Calculated properties

| Compound | Space group | Case | Method | Result | expt. |
|---|---|---|---|---|---|
| A15 Mo3Ir | - | - | r2SCAN | calculated band-gap energy 0.00 eV | band gap = 0 eV (a metal, no gap) |
| ErMg3Ni8 | No. 160 | (11-23) surface, no spin | r2SCAN | surface formation energy 1.93 J/m² | - |
| MnAl2Te4 | No. 121 | (103) surface | r2SCAN+rVV10 | surface formation energy 0.53 J/m² | - |
| Mo3Mn3B8 | No. 25 | - | r2SCAN | shear modulus 197 GPa; Young's modulus E 475 GPa | - |
| Ti3MnB4 | No. 6 | - | r2SCAN | formation energy -0.79 eV/atom | - |
| SnAs2S6 | No. 146 | - | r2SCAN+rVV10 | crystal density 3.52 g/cc; signed distance to the hull of all other phases (positive above) 130 meV atom⁻¹; cohesive energy 3.26 eV/atom | - |
| LaGaTe2 | R-3m | light: 405, lifetime: 1, gap: HSE06, bands: semilocal | HSE06, with r2SCAN's spin-orbit correction | calculated cell absorber Eg 0.66 eV | - |
| GaAlSb2 | R3m | - | r2SCAN | B0 55 GPa | - |